Calculated properties

[r2SCAN+rVV10] trigonal W2VSe4Te2 (space group P3m1, trigonal): net moment = 0.1 μB per atom
[MACE-MPA-0 (machine-learned potential)] triclinic ordered RbSbTe0.5Se1.5 (space group P1, triclinic): volume = 40 Å³ per atom
[r²SCAN] tetragonal Al5Ni2Nb (space group I4/mmm, tetragonal): elastic constant C33 = 245.8 GPa, elastic constant C44 = 114.0 GPa, Poisson's ratio (Hill average) = 0.232, longitudinal speed of sound in a polycrystal = 7.321 km/s, transverse speed of sound in a polycrystal = 4.327 km/s, elastic Debye temperature = 595.1 K
[GGA-PBEsol] Ag3GeS4 (space group Pmn21), -2% uniaxial strain along [001]: density of states within about 0.4 eV of the Fermi level = 0.575 states/eV per atom, energy relative to the unstrained cell = 1.897 meV/atom, uniaxial stress, positive in tension = -1.321 GPa
[r²SCAN] cubic AlFe7 (space group Fm-3m, cubic), cell parameters taken from Ni7Al: density of states within about 0.2 eV of the Fermi level = 0.639 states/eV per atom, spin polarisation near the Fermi level = -49.31 %, elastic constant C11 = 189.1 GPa, elastic constant C12 = 304.8 GPa, elastic constant C44 = 100.5 GPa, largest spin moment on one atom = 2.691 μB
[r²SCAN] Cu2NiSnO4 (space group P2/m), spins parallel: net moment = 0.2 μB per atom
[PET-OMat-S (machine-learned potential)] trigonal Cd2V3HfC2 (space group P3m1, trigonal): volume = 15 Å³ per atom
[GAM] monoclinic PdRhCoY4 (space group P2/m, monoclinic): density of states within about 0.4 eV of the Fermi level = 0.752 states/eV per atom
[r2SCANh] tetragonal HfCu2MgTe4 (space group I-42m, tetragonal): calculated smallest direct gap = 1.762 eV
[r²SCAN] tetragonal Pd4VW (space group P4/mmm, tetragonal): density = 12.44 g/cm³, mean distance to the nearest neighbour = 2.698 Å, lattice constant a = 2.744 Å, lattice constant c = 11.71 Å, mean distance from the V site to its 12 nearest neighbours = 2.682 Å
[HLE17] orthorhombic sulphur (S) (space group Pnnm, orthorhombic), +3% (001) biaxial strain: calculated band gap = 2.8 eV [measured: unstrained S (orthorhombic, Fddd): band gap = 2.6 eV]
[SevenNet-l3i5 (machine-learned potential)] Au2AgIn (space group I4/mmm): volume = 19 Å³ per atom